DFT results

1. YInN2 (R-3m): WC hole effective mass (harmonic mean over directions) 0.610 mₑ
2. Rb2NaAlF6 (Fm-3m), constrained to the K2NaAlF6 lattice: mBJ (remark: doubtful) hole effective mass (harmonic mean over directions) 5.564 mₑ
3. pyrite-type MgTe2, under biaxial strain of -1.5% in the (111) plane: LDA hole effective mass (harmonic mean over directions) 0.479 mₑ
4. GeSi2O6 (C2), under biaxial strain of +1.5% in the (100) plane: r2SCAN (remark: doubtful) hole effective mass (harmonic mean over directions) 3.735 mₑ
5. BP (P-6m2), +2% biaxial strain in the (0001) plane, other dimensions held: LDA (VWN) (remark: doubtful) hole effective mass (harmonic mean over directions) 0.329 mₑ
6. K2TiWO6 (R3m): LDA+U hole effective mass (harmonic mean over directions) 1.474 mₑ
7. Ga2Te5 (I4/m): optB88-vdW hole effective mass (harmonic mean over directions) 0.293 mₑ
8. Sc4Al3N7 (R-3m), under biaxial strain of -1.5% in the (0001) plane: PBEsol hole effective mass (harmonic mean over directions) 0.457 mₑ, total energy per atom referenced to zero strain 8.207 meV per atom, mean biaxial stress (tension positive) -8.786 GPa
9. WMo3S6Se2 (Cm): LDA hole effective mass (harmonic mean over directions) 0.750 mₑ
10. BaHgSe2 (R-3m): PBEsol hole effective mass (harmonic mean over directions) 0.708 mₑ, C11 24.02 GPa, C12 18.99 GPa, C13 21.80 GPa, C33 55.55 GPa, C44 1.20 GPa
11. Ge3SiO8 (R-3), (0001) biaxial strain, ε∥ = +2.4%, ε⊥ = 0: r2SCAN+D3(BJ) hole effective mass (harmonic mean over directions) 0.746 mₑ
12. orthorhombic tridymite (SiO2) (C222_1), under biaxial strain of -1% in the (001) plane: PBEsol (remark: doubtful) hole effective mass (harmonic mean over directions) 2.422 mₑ
13. Sc3AlO6 (R3): WC (remark: doubtful) hole effective mass (harmonic mean over directions) 1.236 mₑ
14. In4Te2SeS (Pm): PBE+D3(BJ) (remark: doubtful: the gap is so narrow that the bands may be inverted) hole effective mass (harmonic mean over directions) 0.107 mₑ
15. Zn2SSe (P3m1): r2SCAN hole effective mass (harmonic mean over directions) 0.405 mₑ
16. BaSr2Sn3O9 (P4/mmm), +1.5% biaxial strain in the (001) plane: PBEsol (remark: doubtful) hole effective mass (harmonic mean over directions) 1.077 mₑ
17. BaSrZr2O6 (P4/mmm): PBE (remark: doubtful) hole effective mass (harmonic mean over directions) 1.228 mₑ
18. HfZr2O6 (P-3m1): PBE hole effective mass (harmonic mean over directions) 0.717 mₑ
19. beta-NaFeO2-type LiInSe2, (010) biaxial strain, ε∥ = -3%, ε⊥ = 0: PBEsol hole effective mass (harmonic mean over directions) 0.458 mₑ, total energy per atom referenced to zero strain 12.36 meV per atom, mean biaxial stress (tension positive) -2.586 GPa
20. W2TeO9 (Cmmm): PBEsol (remark: doubtful) hole effective mass (harmonic mean over directions) 1.668 mₑ
21. SrAl2HfO6 (P4/mmm), at 6 GPa: PBEsol hole effective mass (harmonic mean over directions) 0.814 mₑ
22. pyrochlore In2Ge2O7, (110) biaxial strain, ε∥ = +1%, ε⊥ = 0: PBE (remark: doubtful) hole effective mass (harmonic mean over directions) 1.874 mₑ
23. GeSiO4 (P2_1/c), constrained to the SnSiO4 lattice: r2SCAN (remark: doubtful) hole effective mass (harmonic mean over directions) 0.795 mₑ
24. PbZnO2 (P4/nmm), +1% biaxial strain in the (001) plane: PBE+D3(BJ) hole effective mass (harmonic mean over directions) 0.770 mₑ
25. MoSeTe (P-6m2): LDA (remark: doubtful) hole effective mass (harmonic mean over directions) 0.821 mₑ
26. Bi5SbTe9, ultrathin sheet: PBE (remark: doubtful) hole effective mass (harmonic mean over directions) 0.628 mₑ
27. SnGeSi2O8 (P3), under biaxial strain of +2.4% in the (0001) plane: GLLB-SC (remark: doubtful) hole effective mass (harmonic mean over directions) 2.779 mₑ
28. WMo3S8 (P-6m2): r2SCAN+rVV10 hole effective mass (harmonic mean over directions) 0.769 mₑ, VRH shear modulus G 40.54 GPa, VRH-averaged elastic modulus E 98.73 GPa, C11 238.2 GPa, C12 60.59 GPa
29. Sr2HfTiO6 (Pmm2), +2% uniaxial strain along [010]: PBEsol (remark: doubtful) hole effective mass (harmonic mean over directions) 1.458 mₑ
30. PbZrO3 (P4mm): LDA hole effective mass (harmonic mean over directions) 0.541 mₑ
31. Mg2ZrSnO6 (P4/mmm): PBE (remark: doubtful) hole effective mass (harmonic mean over directions) 1.505 mₑ
32. CdMnTe2 (Cm): LDA hole effective mass (harmonic mean over directions) 0.493 mₑ, maximum site-projected spin moment 4.050 Bohr magnetons